Simulation summary

BaLaAgS3 [Cmcm], +3% uniaxial strain along [001], other dimensions held
functional: DD-RSH-CAM
computed bandgap: 3.22 eV

TaNb2Mo2Rh [I4mm]
functional: GGA-PBEsol
N(E) within ~0.4 eV of E_F: 0.701 states/eV per atom
modulus of rigidity (Hill average): 75.35 GPa
modulus of elasticity (Hill average): 204.5 GPa
Γ-point frequency of the computational cell's topmost phonon branch: 258.3 cm⁻¹
enthalpy of mixing ΔH_mix from the P4/mmm end members Ta3Mo2Rh and Nb3Mo2Rh: 0.598 meV per atom
Poisson's ratio (Hill): 0.357